Calculated properties

When NaAlTe2 (Fdd2) is calculated with r²SCAN+rVV10, the ΔHf is -0.81 eV atom⁻¹. We ran r2SCAN meta-GGA on ZrOs₂ (#194) and found that its crystal density is 15.60 g cm⁻³, its E_coh is 7.74 eV atom⁻¹ and its density of states at the Fermi level is 0.802 per eV per atom.